Compound  System  Theory  Remark  Length of the new H-Si bond in the product [Å]
otherwise unpassivated Si(001)-(2×1)  reaction CH2CH(CH3)2* → H* + CH2C(CH3)2(g) (β-hydride elimination; the group's β H atom goes to a surface Si atom that is two bonds from its site) at the two atoms of one dimer (Si-CH2CH(CH3)2 and Si-H), 2.36 nm² cell  r²SCAN+rVV10  a state with two lone dangling bonds may have a lower, spin-polarized form  1.49